DFT results

Q: What does r2SCAN give for InScZnO4 [R3m] ((0001) in-plane biaxial strain of -1%)?
A: The cell volume per atom is 12.5 Å³ per atom.

Q: What does PET-OMat-S (machine-learned potential) give for BeHg3S4 [P-43m]?
A: The cell volume per atom is 23.1 Å³ per atom.